First-principles data

Formula & Space group & Method & Rms displacement along one axis at 0 K (Ba) [Å] & Rms displacement along one axis at 0 K (Mg) [Å] & Rms displacement along one axis at 0 K (Si) [Å] \\
\hline
BaMg$_5$Si$_3$ & Cmcm, No. 63 & r²SCAN & 0.045 & 0.062 & 0.056 \\